Br/Si(001)-(2×1), Br-covered everywhere but the reaction site, reaction SiH2Cl2(g) → SiHCl2* + H* (dissociative adsorption) at the two atoms of one dimer (bare Si and bare Si), 2.36 nm² cell / HSE06-D3(BJ)//r²SCAN+rVV10 with a CCSD(T) cluster correction (remark: r2SCAN+rVV10 missed its lab check on barriers) / activation barrier from the adsorbed state: 0.54 eV / E<sub>TS</sub> relative to separated reactants: -0.16 eV / reverse activation energy: 2.09 eV / E<sub>a</sub>,overall (largest energy increase from any state to a later one): 0.54 eV
AlN(0001) with θ(NH<sub>2</sub>) = 0.75 and θ(NH<sub>3</sub>) = 0.25 per top-layer Al atom, reaction NH2* + BuPO3H2 → O2P(OH)Bu* + NH3 (BuPO3H2 = butylphosphonic acid), 1.00 nm² cell / r²SCAN+rVV10 (remark: this method missed its lab check on barriers; a higher saddle may lie on the way; the polar slab has an unscreened field) / E<sub>a</sub> from the adsorbed state: 2.91 eV / E<sub>TS</sub> relative to the separated reactants: 1.83 eV
bare TiN(100), reaction [C4H9O3P]H* + Ru(EtCp)(dmpd) → [C4H9O3P]Ru(EtCp)* + Hdmpd (Ru(EtCp)(dmpd) = (2,4-dimethylpentadienyl)(ethylcyclopentadienyl)ruthenium) at a full inhibitor layer of butylphosphonic acid (bound by BuPO3H2 → PC4H10O3* + ½ H2; 5.6 per nm²), 1.78 nm² cell / r²SCAN+rVV10 (remark: not checked against measurements; from a constrained structure, not a true saddle; its electronic state is in doubt) / E<sub>a</sub> from the adsorbed state: 8.76 eV
amorphous SiO<sub>2</sub> with a methylated surface, used as a model of SiOCH, having 2.8 Si-CH<sub>3</sub> and 1.4 OH per square nanometer, reaction O-H* + CoCp(CO)2 → O-Co(CO)2* + CpH (CoCp(CO)2 = dicarbonyl(cyclopentadienyl)cobalt), 1.45 nm² cell / rev-vdW-DF2//r²SCAN+rVV10 (remark: r2SCAN+rVV10 missed its lab check on barriers; one patch of a glass that a learned potential made; the slab may have a lower form) / E<sub>a</sub> from the adsorbed state: 1.75 eV / E<sub>TS</sub> relative to the separated reactants: 1.12 eV